Computed values

A vacancy on the Hf sublattice paired with a substitutional S impurity at the O site (V_{Hf}–S_{O}) in baddeleyite-type HfO2 (charge -1, spin 1/2, on the O site with 3 Hf at a mean 2.08 Å, about C1 symmetry, nucleus: O with 3 Hf at 2.03 to 2.18 Å, 5.01 Å from the atom with the most spin) was studied in DD-PBE0 on HSE06 geometries (remark: this charge is never the stable one), where its ¹⁷O isotropic hyperfine coupling constant equals -2.49 MHz, its ¹⁷O anisotropic HFCC A_aniso (A∥ = A_iso + 2A_aniso) equals -1.60 MHz and its Voronoi spin population of the atom equals 0.009 electrons.

Within DD-PBE0 on HSE06 geometries, a substitutional Ti impurity at the Hf site paired with a substitutional C impurity at the O site (Ti_{Hf}–C_{O}) in ordered Hf0.5Zr0.5O2 (Pc) (polar orthorhombic phase, Hf and Zr in alternate (001) planes, charge +1, spin 1/2, on the O site with 2 Hf and 1 Zr at a mean 2.11 Å, about C1 symmetry, nucleus: O with 2 Zr at 2.00 to 2.08 Å and 1 Ti at 2.33 Å, 2.64 Å from the atom with the most spin) (remark: this charge is never the stable one) is found to have a ¹⁷O isotropic hyperfine coupling constant of -12.7 MHz, a ¹⁷O anisotropic HFCC A_aniso (A∥ = A_iso + 2A_aniso) of -4.21 MHz and a Voronoi spin population of the atom of 0.029 electrons.

Within r2SCAN on HSE06 geometries, a substitutional Y impurity at the Hf site paired with a substitutional N impurity at the O site (Y_{Hf}–N_{O}) in hafnon (HfSiO4) (charge 0, spin 1, about Cs symmetry, nucleus: O with 1 Si at 1.62 Å, 1 Hf at 2.18 Å and 1 Y at 2.25 Å, 2.67 Å from the atom with the most spin) (remark: in a test radical the isotropic part was over 25% off the all-electron value) is found to have a ¹⁷O isotropic hyperfine coupling constant of -4.88 MHz and a ¹⁷O anisotropic HFCC A_aniso (A∥ = A_iso + 2A_aniso) of -1.70 MHz.

A substitutional Zr impurity at the Ga site paired with a substitutional Be impurity at the Ga site (Zr_{Ga}–Be_{Ga}) in monoclinic Ga2O3 (charge +1, spin 1/2, on the Ga site with 4 O at a mean 1.84 Å and the Ga site with 6 O at a mean 2.00 Å, about C1 symmetry, nucleus: O with 1 Be at 1.61 Å and 2 Ga at 1.83 to 1.95 Å, 2.67 Å from the atom with the most spin) was studied in r2SCAN on HSE06 geometries (remark: in a test radical the isotropic part was over 25% off the all-electron value), where its ¹⁷O isotropic hyperfine coupling constant equals -4.65 MHz and its ¹⁷O anisotropic HFCC A_aniso (A∥ = A_iso + 2A_aniso) equals -6.45 MHz.

Within DD-PBE0 on HSE06 geometries, B on Mg's site next to Na on Mg's site in MgO (Fm-3m) (charge -1, spin 1/2, about Cs symmetry, nucleus: O with 1 B at 1.52 Å, 4 Mg at 2.08 to 2.44 Å and 1 Na at 2.19 Å, 1.52 Å from the atom with the most spin, mean of 2 alike) is found to have a ¹⁷O isotropic hyperfine coupling constant of -58.9 MHz, a ¹⁷O anisotropic HFCC A_aniso (A∥ = A_iso + 2A_aniso) of -6.30 MHz, an oxygen-17 quadrupole coupling constant (QCC) of -4.90 MHz and a Voronoi spin population of the atom of 0.044 electrons.

A substitutional Ir impurity at the Si site (Ir_{Si}) in alpha-quartz SiO2 (charge -2, spin 1/2, about C1 symmetry, nucleus: O with 2 Si at 1.59 to 1.64 Å, 4.35 Å from the atom with the most spin) was studied in HSE06, where its ¹⁷O isotropic hyperfine coupling constant equals -2.27 MHz, its ¹⁷O anisotropic HFCC A_aniso (A∥ = A_iso + 2A_aniso) equals -0.46 MHz, its oxygen-17 quadrupole coupling constant (QCC) equals -5.09 MHz, its EFG asymmetry parameter η equals 0.36, its Voronoi spin population of the atom equals 0.003 electrons and its local p-channel spin population (PAW-sphere projection) equals 0.001 electrons.

Cl on O's site next to N on O's site in alpha-Al2O3 (R-3c) (charge +1, spin 1/2, about C1 symmetry, nucleus: O with 4 Al at 1.87 to 1.97 Å, 2.81 Å from the atom with the most spin) was studied in PBEsol on HSE06 geometries, where its ¹⁷O isotropic hyperfine coupling constant equals -3.10 MHz, its ¹⁷O anisotropic HFCC A_aniso (A∥ = A_iso + 2A_aniso) equals -3.34 MHz, its oxygen-17 quadrupole coupling constant (QCC) equals 2.29 MHz and its Voronoi spin population of the atom equals 0.018 electrons.

Within PBEsol on HSE06 geometries, a substitutional Zn impurity at the Sn site paired with a substitutional Ta impurity at the Sn site (Zn_{Sn}–Ta_{Sn}) in rutile SnO2 (charge 0, spin 1/2, about Cs symmetry, nucleus: O with 2 Sn at 2.14 to 2.17 Å and 1 Zn at 2.27 Å, with the most spin) is found to have a ¹⁷O isotropic hyperfine coupling constant of -19.8 MHz, a ¹⁷O anisotropic HFCC A_aniso (A∥ = A_iso + 2A_aniso) of -75.2 MHz, an oxygen-17 quadrupole coupling constant (QCC) of -4.82 MHz and a Voronoi spin population of the atom of 0.529 electrons.

Within r2SCAN on HSE06 geometries, a substitutional N impurity at the O site paired with a substitutional Ca impurity at the Zr site (N_{O}–Ca_{Zr}) in monoclinic ZrO2 (P2_1/c) (charge +2, spin 1/2, on the O site with 3 Zr at a mean 2.09 Å, about C1 symmetry, nucleus: O with 1 N at 1.37 Å and 3 Zr at 2.27 to 2.39 Å, 1.37 Å from the atom with the most spin) (remark: in a test radical the isotropic part was over 25% off the all-electron value) is found to have a ¹⁷O isotropic hyperfine coupling constant of -20.8 MHz and a ¹⁷O anisotropic HFCC A_aniso (A∥ = A_iso + 2A_aniso) of -21.4 MHz.

Within r2SCAN on HSE06 geometries, a substitutional Zr impurity at the Y site (Zr_{Y}) in cubic Y2O3 (Ia-3) (charge 0, spin 1/2, on the Y site with 6 O at a mean 2.28 Å, about C3 symmetry, nucleus: O with 4 Y at 2.25 to 2.32 Å, 5.75 Å from the atom with the most spin, mean of 3 alike) (remark: in a test radical the isotropic part was over 25% off the all-electron value) is found to have a ¹⁷O isotropic hyperfine coupling constant of -2.66 MHz and a ¹⁷O anisotropic HFCC A_aniso (A∥ = A_iso + 2A_aniso) of -0.29 MHz.

A vacancy on the O sublattice paired with a substitutional La impurity at the Zr site (V_{O}–La_{Zr}) in ZrSiO4 (I4_1/amd) (charge +2, spin 1/2, about C1 symmetry, nucleus: O with 1 Si at 1.60 Å, 1 Zr at 2.15 Å and 1 La at 2.44 Å, 2.43 Å from the atom with the most spin) was studied in DD-PBE0 on HSE06 geometries (remark: the defect's images may have set the spin's place), where its ¹⁷O isotropic hyperfine coupling constant equals -5.35 MHz, its ¹⁷O anisotropic HFCC A_aniso (A∥ = A_iso + 2A_aniso) equals -15.6 MHz, its oxygen-17 quadrupole coupling constant (QCC) equals 3.50 MHz and its Voronoi spin population of the atom equals 0.085 electrons.

Within PBEsol on HSE06 geometries, a substitutional Fe impurity at the Ti site (Fe_{Ti}) in rutile (TiO2) (charge -1, spin 5/2, about D2h symmetry, nucleus: O with 3 Ti at 1.95 to 1.98 Å, 4.52 Å from the atom with the most spin, mean of 2 alike) is found to have a ¹⁷O isotropic hyperfine coupling constant of -0.30 MHz, a ¹⁷O anisotropic HFCC A_aniso (A∥ = A_iso + 2A_aniso) of -0.20 MHz, an oxygen-17 quadrupole coupling constant (QCC) of 0.96 MHz and a Voronoi spin population of the atom of 0.005 electrons.